Computed values

crystal, system, functional, remark, result
a 3-atom Al cluster on Ir(111), lowest flat-lying form, r2SCAN+rVV10, -, shortest Al-Al distance within the cluster 2.77 Å; shortest distance to a surface Ir atom 2.45 Å; net Bader charge on the cluster 4.24 e; net Hirshfeld spin moment on the cluster 0.0 μB; adhesion energy against the free cluster frozen in this shape (positive if bound) 10.88 eV
"aluminum cluster containing 5 atoms, supported on copper(111)", lowest flat-lying form, r2SCAN+rVV10, -, shortest Al-Al distance within the cluster 2.65 Å; shortest distance to a surface Cu atom 2.39 Å; net Bader charge on the cluster 3.10 e; net Hirshfeld spin moment on the cluster 0.0 μB; adhesion energy against the free cluster frozen in this shape (positive if bound) 9.85 eV
"Al5 on S-deficient monolayer MoS2 (freestanding, one S vacancy per 16 top S sites)", lowest heaped or upright form, r2SCAN+rVV10, -, shortest Al-Al distance within the cluster 2.55 Å; shortest distance to a surface S atom 2.35 Å; net Bader charge on the cluster 3.03 e; net Hirshfeld spin moment on the cluster 0.3 μB; adhesion energy against the free cluster frozen in this shape (positive if bound) 5.66 eV
a 4-atom Al cluster on monolayer h-BN, lowest flat-lying form, r2SCAN+rVV10, -, shortest Al-Al distance within the cluster 2.54 Å; shortest distance to a surface N atom 3.53 Å; net Bader charge on the cluster 0.09 e; net Hirshfeld spin moment on the cluster 2.0 μB; adhesion energy against the free cluster frozen in this shape (positive if bound) 0.47 eV
"4-atom Al cluster on Ru(0001), with a full layer of H in fcc hollows", lowest heaped or upright form, r2SCAN+rVV10, -, shortest Al-Al distance within the cluster 2.54 Å; shortest distance to a surface H atom 1.93 Å; net Bader charge on the cluster 3.43 e; net Hirshfeld spin moment on the cluster 0.5 μB; adhesion energy against the free cluster frozen in this shape (positive if bound) 7.47 eV
"a 5-atom Al cluster on θ-TaN(0001), with a full layer of NH in the places of the next N", lowest flat-lying form, PBEsol, an idealized termination; the flat form isn't level, shortest Al-Al distance within the cluster 2.69 Å; shortest distance to a surface N atom 1.95 Å; net Bader charge on the cluster 5.07 e; net Hirshfeld spin moment on the cluster 0.2 μB; adhesion energy against the free cluster frozen in this shape (positive if bound) 7.50 eV
cluster of 2 Al atoms on TiN(111) where the next N layer is replaced in full by O, lowest flat-lying form, r2SCAN+rVV10, an idealized termination, shortest Al-Al distance within the cluster 2.91 Å; shortest distance to a surface O atom 1.83 Å; net Bader charge on the cluster 3.57 e; net Hirshfeld spin moment on the cluster 0.0 μB; adhesion energy against the free cluster frozen in this shape (positive if bound) 5.48 eV
Al_2 cluster on low-cristobalite SiO2(101) with 4.9 single silanol groups per square nanometre, lowest heaped or upright form, r2SCAN+rVV10, -, shortest Al-Al distance within the cluster 2.55 Å; shortest distance to a surface O atom 2.02 Å; net Bader charge on the cluster 0.24 e; net Hirshfeld spin moment on the cluster 1.6 μB; adhesion energy against the free cluster frozen in this shape (positive if bound) 0.77 eV
"a 4-atom Al cluster on bare Ge(100), with buckled dimers (p(2×2))", lowest heaped or upright form, r2SCAN+rVV10, an atom lies within the surface, shortest Al-Al distance within the cluster 2.65 Å; shortest distance to a surface Ge atom 2.46 Å; net Bader charge on the cluster 2.92 e; net Hirshfeld spin moment on the cluster 0.0 μB; adhesion energy against the free cluster frozen in this shape (positive if bound) 6.59 eV
Al_2 cluster on the clean GaAs(110) surface, lowest flat-lying form, r2SCAN+rVV10, the flat form isn't level, shortest Al-Al distance within the cluster 2.59 Å; shortest distance to a surface As atom 2.53 Å; net Bader charge on the cluster 1.36 e; net Hirshfeld spin moment on the cluster 0.0 μB; adhesion energy against the free cluster frozen in this shape (positive if bound) 3.53 eV
"aluminum cluster containing 5 atoms, supported on cobalt(0001)", lowest heaped or upright form, RPBE, -, shortest Al-Al distance within the cluster 2.67 Å; shortest distance to a surface Co atom 2.37 Å; net Bader charge on the cluster 3.06 e; net Hirshfeld spin moment on the cluster 0.3 μB; adhesion energy against the free cluster frozen in this shape (positive if bound) 8.83 eV
Al_3 cluster on monolayer WS2, lowest heaped or upright form, r2SCAN+rVV10, -, shortest Al-Al distance within the cluster 2.54 Å; shortest distance to a surface S atom 2.42 Å; net Bader charge on the cluster 0.79 e; net Hirshfeld spin moment on the cluster 0.7 μB; adhesion energy against the free cluster frozen in this shape (positive if bound) 0.96 eV
5-atom Al cluster on bare β-Si3N4(0001), lowest heaped or upright form, r2SCAN+rVV10, "the surface is metastable, as it has a lower form", shortest Al-Al distance within the cluster 2.48 Å; shortest distance to a surface N atom 1.86 Å; net Hirshfeld spin moment on the cluster 0.2 μB; adhesion energy against the free cluster frozen in this shape (positive if bound) 14.24 eV
"aluminum cluster containing 3 atoms, supported on tungsten(110)", lowest heaped or upright form, r2SCAN+rVV10, -, shortest Al-Al distance within the cluster 2.54 Å; shortest distance to a surface W atom 2.57 Å; net Hirshfeld spin moment on the cluster 0.0 μB; adhesion energy against the free cluster frozen in this shape (positive if bound) 7.54 eV
Al_4 cluster on the clean MgO(100) surface, lowest heaped or upright form, r2SCAN+rVV10, -, shortest Al-Al distance within the cluster 2.58 Å; shortest distance to a surface O atom 1.95 Å; net Hirshfeld spin moment on the cluster 0.0 μB; adhesion energy against the free cluster frozen in this shape (positive if bound) 3.34 eV
3-atom Al cluster on Si(100)-(2×1):H with one H on each dimer atom, "lowest form found, including any reaction with the surface", r2SCAN+rVV10, "it reacts with the surface, and a lower structure may well be missing", shortest Al-Al distance within the cluster 2.51 Å; shortest distance to a surface H atom 1.58 Å; net Hirshfeld spin moment on the cluster 0.6 μB; adhesion energy against the free cluster frozen in this shape (positive if bound) 3.41 eV
"aluminum cluster containing 5 atoms, supported on rhodium(111)", lowest flat-lying form, PBEsol, -, shortest Al-Al distance within the cluster 2.75 Å; shortest distance to a surface Rh atom 2.40 Å; net Bader charge on the cluster 5.55 e; net Hirshfeld spin moment on the cluster 0.0 μB; adhesion energy against the free cluster frozen in this shape (positive if bound) 15.47 eV
a 3-atom Al cluster on Al(111), lowest flat-lying form, r2SCAN+rVV10, -, shortest Al-Al distance within the cluster 2.70 Å; shortest distance to a surface Al atom 2.66 Å; net Hirshfeld spin moment on the cluster 0.0 μB; adhesion energy against the free cluster frozen in this shape (positive if bound) 5.66 eV
"aluminum cluster containing 3 atoms, supported on molybdenum(110)", lowest flat-lying form, r2SCAN+rVV10, -, shortest Al-Al distance within the cluster 2.65 Å; shortest distance to a surface Mo atom 2.59 Å; net Bader charge on the cluster 1.32 e; net Hirshfeld spin moment on the cluster 0.0 μB; adhesion energy against the free cluster frozen in this shape (positive if bound) 9.40 eV
Al_4 adsorbed on 4H-SiC(0001) precovered with 1 ML of H (one atop each topmost Si), lowest heaped or upright form, r2SCAN+rVV10, -, shortest Al-Al distance within the cluster 2.51 Å; shortest distance to a surface H atom 1.94 Å; net Bader charge on the cluster 0.15 e; net Hirshfeld spin moment on the cluster 0.0 μB; adhesion energy against the free cluster frozen in this shape (positive if bound) 0.38 eV
3-atom aluminum cluster supported on monolayer PtSe2 in the 1T phase, lowest flat-lying form, r2SCAN+rVV10, the flat form isn't level, shortest Al-Al distance within the cluster 2.69 Å; shortest distance to a surface Se atom 2.53 Å; net Bader charge on the cluster 2.65 e; net Hirshfeld spin moment on the cluster 0.0 μB; adhesion energy against the free cluster frozen in this shape (positive if bound) 3.26 eV
"a 4-atom Al cluster on bare WC(0001), ending in W", lowest heaped or upright form, r2SCAN+rVV10, -, shortest Al-Al distance within the cluster 2.55 Å; shortest distance to a surface W atom 2.61 Å; net Hirshfeld spin moment on the cluster 0.0 μB; adhesion energy against the free cluster frozen in this shape (positive if bound) 9.37 eV
Al_5 cluster on the clean GaN(10-10) surface, lowest flat-lying form, r2SCAN+rVV10, -, shortest Al-Al distance within the cluster 2.67 Å; shortest distance to a surface N atom 1.88 Å; net Bader charge on the cluster 4.71 e; net Hirshfeld spin moment on the cluster 0.6 μB; adhesion energy against the free cluster frozen in this shape (positive if bound) 13.16 eV